{"formula": "F/Si(111)", "case": "reaction H(g) + F* → HF(g) (abstraction by a radical) at a surface Si atom, surface supercell of 1.15 nm²", "xc": "r²SCAN+rVV10", "difference in zero-point energy between the transition state and the adsorbed state [eV]": -0.05, "ZPE correction to the apparent activation barrier, measured from the separated reactants [eV]": -0.02, "zero-point energy correction to the adsorption energy before reaction [eV]": 0.03}
{"formula": "GaSb(110) clean surface", "case": "reaction SbH3(g) → SbH2* + H* (dissociative adsorption; SbH2 goes to the Ga atom and H to the Sb atom) at two bonded surface atoms (bare Ga and bare Sb), surface supercell of 1.58 nm²", "xc": "r²SCAN+rVV10", "difference in zero-point energy between the transition state and the adsorbed state [eV]": -0.07, "ZPE correction to the apparent activation barrier, measured from the separated reactants [eV]": -0.02, "zero-point energy correction to the adsorption energy before reaction [eV]": 0.05, "change in zero-point energy from the separated reactants to the product [eV]": 0.02}
{"formula": "Cl-passivated Ge(001)-(2×1)", "case": "reaction Si2H6(g) + Cl* → SiH3* + SiH3Cl(g) (exchange with a surface group; the two bonds swap partners) at a surface Ge atom, surface supercell of 2.56 nm²", "xc": "r²SCAN+rVV10", "difference in zero-point energy between the transition state and the adsorbed state [eV]": -0.03, "ZPE correction to the apparent activation barrier, measured from the separated reactants [eV]": -0.01, "zero-point energy correction to the adsorption energy before reaction [eV]": 0.03, "change in the reaction energy on including ZPE, for separated reactants going to separated products [eV]": 0.04}
{"formula": "(0001) surface of α-quartz SiO₂ with 9.7 F per nm²", "case": "etch step (*O)SiF3 + Cl(g) → *O• + SiClF3(g) (Cl• breaking the last Si-O back bond, from the Si side; once the site has reacted with 1 HF), cell area 1.44 nm²", "xc": "r²SCAN+rVV10", "ZPVE correction to the activation barrier from the adsorbed state [eV]": -0.04}
{"formula": "amorphous Si3N4 with 4.3 NH2 and 4.3 NH per nm²", "case": "etch step (*N)2(*NH)SiF + HF(g) → (*N)(*NH)SiF2 + *NH (HF breaking the Si-N back bond (to *N), with a neighbouring group of the surface as the proton's relay), at the Si that starts bonded to F at 1.61, N at 1.70, N at 1.78 and N at 1.82 Å, whose 1.82 Å bond breaks, 1.16 nm² cell", "xc": "r²SCAN+rVV10", "remark": "one patch of a glass that a learned potential made; one site of one small amorphous model; the surface is metastable, as it has a lower form", "zero-point correction to the activation barrier (from an intermediate) [eV]": -0.14, "change in zero-point energy from the separated reactants to the transition state [eV]": 0.08, "ZPE correction to the reactant adsorption energy [eV]": 0.09}